DFT results

crystal	symmetry	functional	calculated band gap [eV]
trigonal Cd3MgTe4	P3m1	HSE06	1.84